DFT results

Task: estimate the r2SCAN result for TaMnCo₄Al₂ (R3̄m).
Answer: ΔH_f -0.44 eV/atom

Task: estimate the r²SCAN+rVV10 result for K₂BiF₅ (Pnma).
Answer: ΔH_f -2.88 eV/atom

Q: What does HSE06 give for Mg₂HfTiN₄ (R3̄m)?
A: The ΔH_f is -1.45 eV/atom.

Task: estimate the r²SCAN+rVV10 result for AcOCl (P4/nmm).
Answer: ΔH_f -3.59 eV/atom

Task: estimate the r²SCAN+U result for Rb₂TiVF₆ (C2/m).
Answer: ΔH_f -3.06 eV/atom

Q: What does r2SCAN give for GdIr3 (Pm-3m)?
A: The ΔH_f is -0.35 eV/atom.

Q: What does r²SCAN+rVV10 give for GaVO₄ (I4₁md)?
A: The ΔH_f is -2.29 eV/atom.

Task: estimate the r2SCAN result for CsNi₂S₂ (I4/mmm).
Answer: ΔH_f -0.73 eV/atom